Simulation summary

MgAl4 [C2/m], (001) surface, 6.2 Å film by GGA-PBEsol → work function φ 4.28 eV
(010) IrNiSi2 surface [Pmc21], 11.9 Å thick film by GGA-PBE → work function φ 4.68 eV
(010) HfZrTiN3 surface [Imm2], 4.4 Å thick film by GGA-PBE → work function φ 2.47 eV
(110) ScTaFe2 surface [Fm-3m], 8.6 Å thick film by r²SCAN (remark: doubtful) → work function φ 4.28 eV
ordered In0.75Ga0.25Se0.75S0.25, lead atom occupying an indium lattice site (Pb_{In}) (next to 1 In, 1 S and 2 Se) in a sheet, 16.7% Pb-doped by r²SCAN → work function φ 4.74 eV
(001) Pt2Al9 surface [P21/c], 8.8 Å thick film by WC → work function φ 4.24 eV
MnGa [P213], (001) surface, 7.1 Å film by GGA-PBEsol → work function φ 4.37 eV
vulcanite CuTe [Pmmn], sheet, 1 layer by r2SCAN+D3(BJ) → work function φ 4.66 eV
Ir, slab cut parallel to the (111) plane, ~11 Å thick, outermost Ir replaced by Pd by vdW-DF → work function φ 5.06 eV
GaP, (110) film, about 10 Å thick, with Sb for the outermost P by rev-vdW-DF2 → work function φ 4.20 eV
TiCrC2 [R-3m], (10-10) surface, 5.1 Å film by GGA-PBEsol (remark: doubtful) → work function φ 4.23 eV
(11-20) Ge2SiC surface [P3m1], 3.5 Å thick film by DFT-LDA → work function φ 4.56 eV
(001) ordered PdSi0.5Ge0.5 surface [P21], 21.4 Å thick film by GGA-PBE → work function φ 4.49 eV
(11-20) Ti2Sn surface [P63/mmc], 9.4 Å thick film by GGA-PBEsol → work function φ 4.35 eV
(11-20) ordered CuTe0.5Se0.5 surface [P-6m2], 6.1 Å thick film by GGA-PBEsol → work function φ 5.13 eV
MoS2, Re substituting for Mo in a sheet, 8.33% Re by GGA-PBE → work function φ 4.08 eV
(11-20) PdAu surface [P-6m2], 8.4 Å thick film by optB88-vdW → work function φ 5.42 eV
SrCuO2 [Cmcm], (001) surface, 5.9 Å film by PBE+D3(BJ) → work function φ 3.39 eV
In4Sn [C2/m], (010) surface, 7.1 Å film by GGA-PBE → work function φ 3.98 eV
ordered HfS0.5SeTe0.5 [Pm], atomically thin sheet, 1L by PBE+D3(BJ) (remark: doubtful) → work function φ 4.81 eV
CrSeTe [P3m1], atomically thin sheet, number of layers: 3 by r²SCAN (remark: doubtful) → work function φ 5.35 eV
Ni2GeSi [Pmn21], (100) surface, 5.0 Å film by GGA-PBEsol → work function φ 4.63 eV
(001) ordered Hf0.5Zr0.5N surface [I41/amd], 6.8 Å thick film by GGA-PBEsol → work function φ 2.32 eV
(010) Hf2TiMoC4 surface [C2/m], 4.7 Å thick film by r²SCAN → work function φ 3.79 eV
(10-10) δ′-NbN surface, 7.7 Å thick film by GGA-PBEsol → work function φ 3.67 eV; vs experimental value: NbN (phase not stated): work function 3.92 eV
(001) C49-TiSi2 surface, 5.3 Å thick film by r²SCAN → work function φ 4.50 eV; vs experimental value: TiSi2 (Fddd): work function 3.95 eV
(010) TiMo2 surface [P21/m], 4.4 Å thick film by GGA-PBE → work function φ 4.01 eV
(111) L12 NbCo3 surface, 8.3 Å thick film by GGA-PBE → work function φ 4.84 eV
(100) YNi2B2C surface [I4/mmm], 7.1 Å thick film by DFT-LDA → work function φ 4.35 eV
Ta [Im-3m], (110) surface, 11.6 Å film by GGA-PBE → work function φ 4.73 eV; vs experimental value: work function 4.8 eV (bcc, single crystal, (110) face, thermionic emission)
GeSb2Te4, tin atom occupying an antimony lattice site (Sn_{Sb}) (site 1 of 2) in a sheet, site fraction 1/8 by GGA-PBEsol (remark: doubtful) → work function φ 4.76 eV
(100) tetragonal SnP surface, 11.5 Å thick film by RPBE → work function φ 4.68 eV